Calculated properties

Compound	Theory	Energy referenced to the starting point [eV]
Si: silicon with 1 Na added and 3 Si removed, in charge state −1, structure 2c40b4	PBEsol	-0.73